Compound  Symmetry  Method  Remark  E_f [eV/atom]
SnGeSe4  C2/c  r2SCAN  doubtful: it includes the strain energy of another functional's geometry  -0.28
AgCu5  Cmmm  BEEF-vdW  doubtful: it includes the strain energy of another functional's geometry  0.09
URhSn  P-62m  PET-OMat-S (machine-learned potential)  -  -0.45
NbSn2TeS3Se2  Cm  r2SCAN  doubtful: it includes the strain energy of another functional's geometry  -0.56
InSnI3  C2/m  PBEsol  -  -0.65
YScCSe  R3m  r²SCAN+rVV10  -  -1.38
Ru2CoAl3  P-3m1  SOGGA  doubtful: it includes the strain energy of another functional's geometry  -0.61
BaAu2GaGe  I-4m2  r2SCAN  -  -0.55
InGa3N3As  Cm  PBEsol  -  -0.08
HfZr2PtAuNiAl3  Imm2  HSE06  -  -0.86
MoWPt4Ni3  Cm  r2SCAN  -  -0.25
Ba2ScBiO6  R-3  LDA  doubtful: it includes the strain energy of another functional's geometry  -2.80
La4AgIn  P4/mmm  r²SCAN+D3(BJ)-ATM  -  -0.27
Ca3MgO8  R-3  HSE06  -  -1.92
Rb2AgCoCl6  P-3m1  HSE06  -  -1.30
ordered Pb2GeTe0.5Se2.5  C2/m  WC  doubtful: it includes the strain energy of another functional's geometry  -0.38